DFT results

compound	case	theory	remark	result
clean AlN(10-10) surface	In atom (bonded to 3 C, and to 2 N and Al of the surface) of intact adsorbed InMe3, adsorbate coverage of 1.08 per nm²	r2SCAN+rVV10	partly dissociated, with a bond stretched by over 18%; at best metastable, as a reacted form is lower	length of the shortest indium–carbon bond 2.15 angstrom; largest bonded In–C distance 2.56 angstrom; adsorbate–substrate bond distance d(In–N) 2.33 angstrom; adsorbate–substrate bond distance d(In–Al) 2.65 angstrom; z − z(top heavy atom of the adsorbate-free surface) 1.6 angstrom
amorphous Si3N4 with 4.3 NH2 and 4.3 NH per nm²	In atom (in C2H6In; bonded to 2 C, and to 2 N of the surface) of reacted InMe3 (split into C2H6In (on N) and CH3 (on Si)), coverage 0.86 per nm²	r2SCAN+rVV10	one small patch, and a learned potential made the glass; the surface is metastable, as it has a lower form; other products may be lower	length of the shortest indium–carbon bond 2.15 angstrom; largest bonded In–C distance 2.16 angstrom; shortest In–N bond length to the surface 2.27 angstrom; length of the longest bond from indium to surface nitrogen 2.37 angstrom; z − z(top heavy atom of the adsorbate-free surface) 0.9 angstrom